Task: estimate the phonons alone in r²SCAN, at 300 K result for Co1 Si2 Tb1 in Cmcm, orthorhombic.
Answer: electronic mean free path ℓ at room temperature from r²SCAN, with any spin–orbit coupling correction included 5.3 nm and resistivity due to electron-phonon scattering at room temperature 24.96 uOhm cm

Q: What does phonons alone in r²SCAN, at 300 K give for FeB-type titanium monosilicide?
A: The electronic mean free path ℓ at room temperature from r²SCAN, with any spin–orbit coupling correction included is 15.9 nm and the phonon-limited electrical resistivity at room temperature (r2SCAN, including any spin-orbit correction) is 20.87 uOhm cm.

Task: estimate the phonons alone in r²SCAN, at 300 K result for Cu3 S4 Si1 in I$\bar{4}$2m, tetragonal.
Answer: electronic mean free path ℓ at room temperature from r²SCAN, with any spin–orbit coupling correction included 3.9 nm and resistivity due to electron-phonon scattering at room temperature 58.89 uOhm cm

Q: What does the Boltzmann equation for a metal (on r²SCAN's electron-phonon coupling, with PBEsol's spin-orbit correction) give for Bi5 Cs1 Ti3 in P6/mmm, hexagonal?
A: The electronic mean free path ℓ at room temperature from r²SCAN, with any spin–orbit coupling correction included is 5.9 nm, the resistivity due to electron-phonon scattering at room temperature is 44.23 uOhm cm, the electrical resistivity of a square nanowire 8 nm wide at room temperature (r2SCAN, with any SOC correction) is 38.9 uOhm cm, the τ$_{Drude}$ (300 K, r2SCAN, SOC-corrected where applicable) is 9.4 fs, the r2SCAN electrical resistivity anisotropy ratio (max/min, including any SOC correction) is 164.17 and the phonon-limited resistivity at room temperature along the most conductive direction (r2SCAN, with any spin-orbit correction) is 29.58 uOhm cm.

Task: estimate the phonons alone in r²SCAN, at 300 K result for B1 Co1 N1 Pr1 in P4/nmm, tetragonal.
Answer: electronic mean free path ℓ at room temperature from r²SCAN, with any spin–orbit coupling correction included 10.3 nm and resistivity due to electron-phonon scattering at room temperature 32.55 uOhm cm

Q: What does the Boltzmann equation for a metal (on r²SCAN's electron-phonon coupling, with PBEsol's spin-orbit correction) give for bcc wolfram?
A: The electronic mean free path ℓ at room temperature from r²SCAN, with any spin–orbit coupling correction included is 22.0 nm, the phonon-limited electrical resistivity at room temperature (r2SCAN, including any spin-orbit correction) is 5.19 uOhm cm, the electrical resistivity of a square nanowire 8 nm wide at room temperature (r2SCAN, with any SOC correction) is 19.9 uOhm cm, the Drude relaxation time at room temperature is 20.6 fs, the r2SCAN electrical resistivity anisotropy ratio (max/min, including any SOC correction) is 1.00 and the phonon-limited resistivity at room temperature along the most conductive direction (r2SCAN, with any spin-orbit correction) is 5.19 uOhm cm.

Task: estimate the phonons alone in r²SCAN, at 300 K result for N1 P2 V5 in Pbam, orthorhombic.
Answer: electronic mean free path ℓ at room temperature from r²SCAN, with any spin–orbit coupling correction included 2.6 nm and phonon-limited electrical resistivity at room temperature (r2SCAN, including any spin-orbit correction) 114.83 uOhm cm

Task: estimate the the Boltzmann equation for a metal (on r²SCAN's electron-phonon coupling, with PBEsol's spin-orbit correction) result for Li1 Pa1 Pd6 in P4/mmm, tetragonal.
Answer: electronic mean free path ℓ at room temperature from r²SCAN, with any spin–orbit coupling correction included 18.2 nm, resistivity due to electron-phonon scattering at room temperature 13.30 uOhm cm, electrical resistivity of a square nanowire 8 nm wide at room temperature (r2SCAN, with any SOC correction) 37.0 uOhm cm, τ$_{Drude}$ (300 K, r2SCAN, SOC-corrected where applicable) 29.1 fs, r2SCAN electrical resistivity anisotropy ratio (max/min, including any SOC correction) 1.44 and phonon-limited resistivity at room temperature along the most conductive direction (r2SCAN, with any spin-orbit correction) 11.94 uOhm cm